DFT results

With r2SCAN+rVV10, we obtain for layered hexagonal (held flat) AlN with Mg on 12.5% of the cation sites and Si on 12.5% of the cation sites (stress-free, one quasi-random Al36Mg6Si6N48 cell) an effective coordination of Al atoms of 4.6, an average bond distance of Al to its bonded neighbors of 1.942 Å, an effective coordination of Si atoms of 4.5, an average bond distance of Si to its bonded neighbors of 1.838 Å, an effective coordination of Mg atoms of 4.8 and an average bond distance of Mg to its bonded neighbors of 2.059 Å. With rev-vdW-DF2, we obtain for the reaction Al(C2H5)(EtCp)* → Al(C2H5)* + (EtCp)* on Al/Ir-terminated IrAl(110) an aluminum-carbon distance in the activated complex (bond being broken) of 2.57 Å, a ν<sub>imag</sub> of the transition state (magnitude, slab frozen) of 141 1/cm, a net Bader charge on the adsorbate in the activated complex of 0.70 e and a ZPE(TS) − ZPE(reactant state) of -0.03 eV. With rev-vdW-DF2//r2SCAN+rVV10, we obtain for the reaction SiHCl3(g) → SiHCl2* + Cl* (dissociative adsorption; the two halves go to facing atoms of two dimer rows) at whichever two nearby dimer atoms give the lowest path (bare Ge and bare Ge) on clean Ge(001)-2×1, strained by +1.5% in its plane (2.64 nm² cell) (remark: r2SCAN+rVV10 missed its lab check on barriers) an E<sub>a</sub> from the adsorbed state of 0.10 eV, a ΔE<sub>TS</sub> with reactants at infinite separation as reference of -0.32 eV, a ΔE‡_rev of 0.75 eV and an overall barrier height, largest energy difference between any state and a later, higher one of 0.10 eV. With HISS, we obtain for interstitial H in amorphous Ga-Zn oxide (Ga:Zn = 1:2) (156-atom sample no. 7) (remark: a learned potential made the glass; the activation energy is too high, to judge by measurements) a long-range diffusion barrier relative to the most stable site, q = +1 of 1.63 eV. With scalar-relativistic LDA, we obtain for the isolated neutral Cl–Tl diatomic system (lowest-lying state found, central collision (b = 0), energy in the centre-of-mass frame) (remark: not checked against measurements) a classical turning point at 300 eV of 0.855 Å, a classical turning point at 1000 eV of 0.618 Å and a classical turning point at 3000 eV of 0.4326 Å. Calculations on the Zr<sub>Hf</sub>–Va<sub>O</sub> pair in monoclinic HfO<sub>2</sub> in P2<sub>1</sub>/c (O site, CN = 3 (Hf), d<sub>avg</sub> = 2.08 Å, M = 1 μB (q = +1), 0 μB (q = 0), metastable at q = 0) with DD-r2SCAN yield an offset ΔQ of the potential energy curve minima for charge states +1 and 0 of 3.09 amu^½ Å and a maximum ionic displacement between the +1 and 0 charge states of 0.17 Å. With r2SCAN+rVV10, we obtain for the ligand transfer F* + Si(CH3)4 → CH3* + SiF(CH3)3, which hands CH3 to a top Ga atom (originally bonded to 5 F) on GaF3(01-12) at its fivefold site (2.01 nm² cell) a Bader charge of the reacting F atom at the transition state of -0.79 e, a Bader charge of the reacting Si atom at the transition state of 2.86 e and a Bader charge of the reacting C atom at the transition state of -0.43 e. Calculations on the dissociative attachment process e + GaO(OH) → O⁻ + Ga(OH) in the gas phase with B2GP-PLYP-D3(BJ)//ωB97X-D3(BJ) (remark: not checked against measurements) yield a thermodynamic energy threshold E<sub>thr</sub> at 0 K of 1.90 eV.